First-principles data

a free-standing (111) film of 2 cation layers cut from polar orthorhombic (Pca21) HfO2, polar axis c, with 4 × (O replaced by 2 F) on each face per 45 Å² cell, faces named by its polarization as cut by r²SCAN+rVV10 (remark: not checked against measurements; the film left that phase as it relaxed, and what it became depends on the search; the phase may yet survive in DFT) => ⟨d_M–O⟩ for μ_3-O at the positive polar surface 2.09 Å, ⟨q_Bader⟩ of O_3c at the positive polar surface -1.28 e
isolated slab with 5 metal-atom layers built from bulk P21/c Hf0.5Zr0.5O2 in the (111) orientation, hafnium and zirconium occupying alternate planes, 3 NH3 added to each face of the 49 Å² cell by r²SCAN+rVV10 (remark: not checked against measurements; sensitive to the arrangement of H) => ⟨d_M–O⟩ for μ_3-O at the higher-E_vac surface 2.13 Å, ⟨q_Bader⟩ of O bound to 3 cations at the higher-E_vac surface -1.32 e, ⟨d_M–O⟩ for μ_4-O at the higher-E_vac surface 2.20 Å, ⟨q_Bader⟩ of O bound to 4 cations at the higher-E_vac surface -1.35 e, ⟨d(OH–cation)⟩ for OH shared by 2 cations (higher-vacuum-level surface) 2.17 Å, ⟨q_Bader⟩ for OH coordinated by 2 cations on the higher-E_vac surface -0.72 e
freestanding (011)-oriented ZrO2 thin film 8 cation layers thick, cut from the ferroelectric orthorhombic Pca2_1 phase, polar axis ∥ c, biaxial strain ε = +1.5%, uncapped, P+ and P− faces as in the as-cut film by r²SCAN+rVV10 (remark: not checked against measurements; the film left that phase as it relaxed, and what it became depends on the search) => ⟨d_M–O⟩ for μ_3-O at the positive polar surface 2.17 Å, ⟨q_Bader⟩ of O_3c at the positive polar surface -1.32 e
a free-standing (01-12) film of 4 cation layers cut from α (corundum, R-3c) Ga2O3, indexed on a 5.0 × 5.0 × 13.4 Å cell, bare by r²SCAN+rVV10 (remark: not checked against measurements) => average metal–oxygen bond distance for surface O bonded to 3 cations 1.93 Å, average net atomic charge (Bader) of surface oxygen with 3 cation neighbors -1.26 e, average metal–oxygen bond distance for surface O bonded to 4 cations 2.01 Å, average net atomic charge (Bader) of surface oxygen with 4 cation neighbors -1.29 e
3-cation-layer free-standing (0001) slab of hexagonal wurtzite ZnO (P63mc), bare, faces named by its polarization as cut by r²SCAN+rVV10 (remark: not checked against measurements; the film left that phase as it relaxed, and what it became depends on the search) => ⟨d_M–O⟩ for μ_3-O at the positive polar surface 1.87 Å, ⟨q_Bader⟩ of O_3c at the positive polar surface -1.26 e